Ta2Nb2W5 (Immm) by HSE06 hybrid DFT => volume 16.6 Å³/atom
Ta4NbW5 (P4/mmm) by r2SCAN meta-GGA => volume 16.8 Å³/atom
In1 Pt8 (I4/mmm, #139) by DFT (PBEsol) => volume 15.4 Å³/atom
Ba2 O1 S1 (Pnnm, #58) by HSE06 hybrid DFT => volume 27.2 Å³/atom
Cu1 Pt6 Zr1 (P4/mmm, #123) by DFT (PBEsol) => volume 15.1 Å³/atom
Co3 Cu1 O1 (Pm-3m, #221) by r2SCAN meta-GGA => volume 10.5 Å³/atom
Fe1 Nb2 Ta3 (Cmmm, #65) by DFT (PBEsol) => volume 16.3 Å³/atom
Mg1 Se3 Zn2 (I-4m2, #119) by r2SCAN meta-GGA => volume 23.9 Å³/atom
Be1 Hg3 Te4 (I-42m, #121) by HSE06 hybrid DFT => volume 31.5 Å³/atom
Mg1 Sc2 Sn2 (P4/mbm, #127) by r²SCAN+rVV10 => volume 23.1 Å³/atom
Ba1 Fe1 P2 W1 (I-4m2, #119) by r2SCAN meta-GGA => volume 20.1 Å³/atom
Cu4 Nb1 Ni8 Ta3 (Fmm2, #42) by r2SCAN meta-GGA => volume 12.4 Å³/atom
Ca3 Ga4 Mg2 (C2/m, #12) by DFT (PBEsol) => volume 23.3 Å³/atom
Hf3 Si4 Ti3 (Amm2, #38) by SOGGA => volume 16.1 Å³/atom
Cu3NiV4O14 (P1) by r2SCAN meta-GGA => volume 13.2 Å³/atom
Cd4 Hg1 S4 Se1 (R3m, #160) by r²SCAN+D3(BJ) => volume 25.8 Å³/atom
Mo1 Nb6 (C2/m, #12) by PET-OMAD-S (machine-learned potential) => volume 17.2 Å³/atom
Fe1 Hf2 Mn3 (P6_3/mmc, #194) by r2SCAN meta-GGA => volume 16.0 Å³/atom
Bi2 Ga2 Hf1 Pt4 Zr3 (C2, #5) by r²SCAN+D3(BJ)-ATM => volume 21.1 Å³/atom
YCu4Al2 (I4/mmm) by DFT (PBEsol) => volume 14.5 Å³/atom
Cl3 F1 Rb2 V1 (Immm, #71) by r²SCAN+D3(BJ)-ATM (remark: not the ground state) => volume 24.8 Å³/atom
Bi1 Nb2 Sb1 Zr2 (Cmcm, #63) by r²SCAN+SOC => volume 21.8 Å³/atom
Cu1 Pd1 Ta3 (Fmm2, #42) by PET-MAD-S 1.6 (machine-learned potential) => volume 16.1 Å³/atom
As6 Ba3 Ir3 Ni1 Ru2 (F222, #22) by DFT (PBEsol) => volume 20.6 Å³/atom